[LAK on r2SCAN geometries] amorphous ternary oxide containing indium and gallium in a mole ratio of 2 to 1, O atom (bonded to 4 In; 3.18 Å from the defect) at an O vacancy holding one H (charge -1; as H on metal; the missing O was bonded to 2 In and 1 Ga; nearest metals In at 1.4 Å, In at 1.9 Å, Ga at 2.2 Å, In at 3.4 Å and In at 3.4 Å) (remark: such values missed their lab check; a learned potential made the glass; metals trap two of the electrons, and in HSE06 such forms are almost never as stable as charge +1): oxygen-17 quadrupolar coupling C_Q = 1.67 MHz
[r2SCAN] amorphous oxide with a metal composition of In:Ga:Zn = 4:1:1, O atom (bonded to 2 In and 2 Zn at 1.97 to 2.14 Å), defect-free, melt-quenched sample 3 (remark: such values missed their lab check; a learned potential made the glass): oxygen-17 quadrupolar coupling C_Q = -1.33 MHz, η (EFG) = 0.29
[r2SCAN with semicore states] amorphous ternary oxide containing gallium and zinc in a mole ratio of 5 to 1, O atom (bonded to 2 Ga and 1 Zn at 1.83 to 1.96 Å), defect-free, melt-quenched sample 2 (remark: such values missed their lab check; a learned potential made the glass): oxygen-17 quadrupolar coupling C_Q = 5.12 MHz
[HSE06 on r2SCAN geometries] amorphous oxide with a metal composition of In:Ga:Zn = 2:1:2, O atom (bonded to 3 In and 1 Zn; 3.25 Å from the defect) at interstitial H (charge +1; as a hydroxyl; nearest metals In at 2.6 Å, In at 2.7 Å, Zn at 2.7 Å, Zn at 2.8 Å and Zn at 3.0 Å) (remark: such values missed their lab check; a learned potential made the glass): oxygen-17 quadrupolar coupling C_Q = 3.27 MHz
[LAK on r2SCAN geometries] amorphous In-Ga-Zn oxide (In:Ga:Zn = 4:2:3), O atom (neighbours Zn at 1.93 Å (which has 4 O), Zn at 1.99 Å (4 O), Zn at 2.00 Å (4 O), In at 2.14 Å (5 O); 2.71 Å from the defect) at interstitial H (charge -1; as H on metal; nearest metals Zn at 1.8 Å, In at 1.9 Å, Zn at 3.0 Å, Zn at 3.1 Å and In at 3.2 Å) (remark: such values missed their lab check; a learned potential made the glass; usually not the lowest form at this charge): oxygen-17 quadrupolar coupling C_Q = 1.73 MHz, η (EFG) = 0.47
[r2SCAN with semicore states] amorphous InGaZnO4 with a low mass density of 5.53 g cm⁻³, O atom (bonded to 2 In and 2 Zn at 1.96 to 2.25 Å), defect-free, melt-quenched sample 6 (remark: such values missed their lab check; a learned potential made the glass; the sign means little, as η is near 1): oxygen-17 quadrupolar coupling C_Q = 1.95 MHz
[r2SCAN] amorphous In-Ga-Zn oxide (In:Ga:Zn = 10:1:1), O atom (bonded to 3 In and 1 Ga; 3.52 Å from the defect) at an O vacancy (charge +2; the missing O was bonded to 3 In and 1 Zn; nearest metals Zn at 2.1 Å, In at 2.2 Å, In at 2.3 Å, In at 2.3 Å and Ga at 3.4 Å) (remark: such values missed their lab check; a learned potential made the glass): oxygen-17 quadrupolar coupling C_Q = -2.66 MHz, η (EFG) = 0.38
[HSE06 on r2SCAN geometries] amorphous oxide with a metal composition of In:Ga:Zn = 1:1:2, O atom (bonded to 2 In and 2 Zn; 3.99 Å from the defect) at interstitial H (charge +1; as a hydroxyl; nearest metals Ga at 2.4 Å, Zn at 2.5 Å, Ga at 3.2 Å, In at 3.3 Å and In at 3.6 Å) (remark: such values missed their lab check; a learned potential made the glass): oxygen-17 quadrupolar coupling C_Q = 2.39 MHz
[LAK on r2SCAN geometries] amorphous Ga2O3, O atom (bonded to 3 Ga at 1.85 to 1.94 Å) (the lower in coupling of 2 such), defect-free, quenched sample 1 (remark: such values missed their lab check; a learned potential made the glass; the sign means little, as η is near 1): oxygen-17 quadrupolar coupling C_Q = 3.91 MHz
[LAK on r2SCAN geometries] amorphous In-Ga-Zn oxide (In:Ga:Zn = 3:1:2), O atom (bonded to 1 In, 1 Ga and 1 Zn at 1.81 to 2.09 Å), defect-free, quenched sample 6 (remark: such values missed their lab check; a learned potential made the glass): oxygen-17 quadrupolar coupling C_Q = 4.42 MHz
[r2SCAN] amorphous oxide with a metal composition of In:Ga:Zn = 3:1:1, O atom (bonded to 4 In; 2.92 Å from the defect) at interstitial H (charge -1; as a hydroxyl; nearest metals Zn at 2.5 Å, Ga at 2.5 Å, Zn at 2.5 Å, In at 2.6 Å and In at 2.8 Å) (remark: such values missed their lab check; a learned potential made the glass; it may ionize in a larger cell; metals trap two of the electrons, and in HSE06 such forms are almost never as stable as charge +1; includes a lasting rearrangement of the glass): oxygen-17 quadrupolar coupling C_Q = 3.96 MHz, η (EFG) = 0.45
[HSE06 on r2SCAN geometries] amorphous oxide with a metal composition of In:Ga:Zn = 2:2:1, O atom (bonded to 1 In, 1 Ga and 1 Zn; 2.97 Å from the defect) at interstitial H (charge -1; as H on metal; nearest metals Zn at 1.6 Å, In at 1.9 Å, In at 3.0 Å, Zn at 3.3 Å and Zn at 3.3 Å) (remark: such values missed their lab check; a learned potential made the glass; usually not the lowest form at this charge; includes a lasting rearrangement of the glass): oxygen-17 quadrupolar coupling C_Q = 4.05 MHz
[HSE06 on r2SCAN geometries] amorphous ternary oxide containing indium and zinc in a mole ratio of 1 to 2, O atom (bonded to 1 In and 3 Zn; 3.92 Å from the defect) at interstitial H (charge +1; as a hydroxyl; nearest metals Zn at 2.4 Å, Zn at 2.6 Å, Zn at 2.6 Å, Zn at 2.6 Å and Zn at 2.7 Å) (remark: such values missed their lab check; a learned potential made the glass; the structure isn't a minimum in HSE06): oxygen-17 quadrupolar coupling C_Q = 3.18 MHz
[r2SCAN] amorphous oxide with a metal composition of In:Ga:Zn = 2:1:1, O atom (bonded to 3 In; 3.94 Å from the defect) at interstitial H (charge -1; as H on metal; nearest metals In at 1.7 Å, Zn at 2.3 Å, Ga at 3.0 Å, In at 3.4 Å and In at 3.4 Å) (remark: such values missed their lab check; a learned potential made the glass; usually not the lowest form at this charge): oxygen-17 quadrupolar coupling C_Q = 4.33 MHz, η (EFG) = 0.57
[LAK on r2SCAN geometries] amorphous ternary oxide containing gallium and zinc in a mole ratio of 2 to 1, O atom (bonded to 2 Ga and 1 Zn at 1.82 to 2.00 Å), defect-free, melt-quenched sample 2 (remark: such values missed their lab check; a learned potential made the glass): oxygen-17 quadrupolar coupling C_Q = 5.03 MHz
[HSE06 on r2SCAN geometries] amorphous In-Zn oxide (In:Zn = 1:1), O atom (neighbours Zn at 2.04 Å (which has 4 O), Zn at 2.07 Å (4 O), In at 2.15 Å (5 O), In at 2.21 Å (6 O); 2.74 Å from the defect) at an O vacancy (charge 0; the missing O was bonded to 2 In and 2 Zn; nearest metals Zn at 1.6 Å, In at 2.0 Å, Zn at 2.1 Å, In at 2.3 Å and Zn at 3.4 Å) (remark: such values missed their lab check; a learned potential made the glass; it may ionize in a larger cell): oxygen-17 quadrupolar coupling C_Q = 2.69 MHz, η (EFG) = 0.80
[LAK on r2SCAN geometries] amorphous In2O3, O atom (bonded to 4 In at 2.15 to 2.28 Å), defect-free, quenched sample 4 (remark: such values missed their lab check; a learned potential made the glass): oxygen-17 quadrupolar coupling C_Q = 1.89 MHz
[r2SCAN] amorphous ternary oxide containing gallium and zinc in a mole ratio of 1 to 1, O atom (bonded to 1 Ga and 2 Zn; 3.88 Å from the defect) at an O vacancy holding two H (charge +2; as one H on metal and a hydroxyl; the missing O was bonded to 2 Ga and 1 Zn; nearest metals Ga at 1.7 Å, Ga at 2.1 Å, Zn at 2.2 Å, Zn at 3.3 Å and Zn at 3.5 Å) (remark: such values missed their lab check; a learned potential made the glass; the sign means little, as η is near 1): oxygen-17 quadrupolar coupling C_Q = 4.00 MHz, η (EFG) = 0.99
[LAK on r2SCAN geometries] amorphous In-Ga oxide (In:Ga = 3:1), O atom (bonded to 3 In and 1 Ga; 2.81 Å from the defect) at interstitial H (charge -1; as H on metal; nearest metals In at 1.9 Å, In at 2.0 Å, Ga at 3.0 Å, In at 3.1 Å and In at 3.4 Å) (remark: such values missed their lab check; a learned potential made the glass; usually not the lowest form at this charge; includes a lasting rearrangement of the glass): oxygen-17 quadrupolar coupling C_Q = -3.46 MHz
[r2SCAN] amorphous oxide with a metal composition of In:Ga:Zn = 1:4:1, O atom (bonded to 2 Ga and 1 Zn; 2.45 Å from the defect) at an O vacancy (charge 0; the missing O was bonded to 3 Ga; nearest metals Ga at 1.4 Å, Ga at 1.6 Å, Ga at 2.1 Å, Ga at 2.8 Å and Ga at 3.4 Å) (remark: such values missed their lab check; a learned potential made the glass): oxygen-17 quadrupolar coupling C_Q = 5.03 MHz, η (EFG) = 0.42
[r2SCAN] amorphous oxide with a metal composition of In:Ga:Zn = 1:1:4, O atom (bonded to 4 Zn; 3.12 Å from the defect) at an O vacancy holding one H (charge -1; as H on metal; the missing O was bonded to 1 Ga and 3 Zn; nearest metals Ga at 1.7 Å, Zn at 2.0 Å, Zn at 2.5 Å, Zn at 2.6 Å and Zn at 3.3 Å) (remark: such values missed their lab check; a learned potential made the glass; it may ionize in a larger cell; metals trap two of the electrons, and in HSE06 such forms are almost never as stable as charge +1; includes a lasting rearrangement of the glass): oxygen-17 quadrupolar coupling C_Q = -2.77 MHz, η (EFG) = 0.41
[r2SCAN] amorphous In-Ga-Zn oxide (In:Ga:Zn = 1:3:6), O atom (bonded to 1 Ga and 3 Zn; 2.99 Å from the defect) at an O vacancy holding one H (charge +1; as H on metal; the missing O was bonded to 2 Ga and 2 Zn; nearest metals Ga at 1.8 Å, Ga at 2.3 Å, Zn at 2.3 Å, Zn at 2.5 Å and Zn at 3.2 Å) (remark: such values missed their lab check; a learned potential made the glass): oxygen-17 quadrupolar coupling C_Q = -2.44 MHz, η (EFG) = 0.82
[HSE06 on r2SCAN geometries] amorphous oxide with a metal composition of In:Ga:Zn = 2:1:3, O atom (bonded to 2 In, 1 Ga and 1 Zn; 3.83 Å from the defect) at an O vacancy holding one H (charge +1; as H on metal; the missing O was bonded to 1 In and 2 Zn; nearest metals Zn at 2.0 Å, Zn at 2.2 Å, In at 2.5 Å, Zn at 3.0 Å and In at 3.1 Å) (remark: such values missed their lab check; a learned potential made the glass; the sign means little, as η is near 1): oxygen-17 quadrupolar coupling C_Q = 3.20 MHz
[r2SCAN] amorphous oxide with a metal composition of In:Ga:Zn = 5:1:6, O atom (bonded to 3 In and 1 Zn at 2.14 to 2.25 Å), defect-free, melt-quenched sample 2 (remark: such values missed their lab check; a learned potential made the glass; the sign means little, as η is near 1): oxygen-17 quadrupolar coupling C_Q = -1.68 MHz, η (EFG) = 0.93